According to r2SCAN, Nb₃In in #123 has a nearest-neighbour Nb–In distance of 2.90 angstrom and a nearest-neighbour Nb–Nb distance of 2.90 angstrom.

According to r2SCAN, CsC₂N₇O₆ in #2 has a nearest-neighbour N–O distance of 1.21 angstrom, a nearest-neighbour N–N distance of 1.32 angstrom, a nearest-neighbour C–N distance of 1.34 angstrom, a nearest-neighbour C–C distance of 1.46 angstrom and a nearest-neighbour Cs–N distance of 3.18 angstrom.

At the r2SCAN level, LaCu₅Ga₂ in #71 shows a nearest-neighbour Cu–Ga distance of 2.38 angstrom, a nearest-neighbour Cu–Cu distance of 2.40 angstrom and a nearest-neighbour La–Ga distance of 3.15 angstrom.

According to r2SCAN+rVV10, La₅CSe₄ in #79 has a nearest-neighbour La–C distance of 2.69 angstrom and a nearest-neighbour La–Se distance of 3.00 angstrom.

At the r2SCAN+rVV10 level, Na₂TlAgCl₆ in #146 shows a nearest-neighbour Tl–Cl distance of 2.60 angstrom, a nearest-neighbour Ag–Cl distance of 2.64 angstrom and a nearest-neighbour Na–Cl distance of 2.73 angstrom.

At the r2SCAN level, La8Ge5S in I-4 shows a nearest-neighbour La–S distance of 3.02 angstrom and a nearest-neighbour La–Ge distance of 3.04 angstrom.

According to r2SCAN, Ti6BSe2 in P-62m has a nearest-neighbour Ti–B distance of 2.32 angstrom and a nearest-neighbour Ti–Se distance of 2.62 angstrom.

At the r2SCAN level, Pd₈Pt₂Bi in #12 shows a nearest-neighbour Pd–Pd distance of 2.74 angstrom, a nearest-neighbour Pd–Pt distance of 2.75 angstrom and a nearest-neighbour Pd–Bi distance of 2.83 angstrom.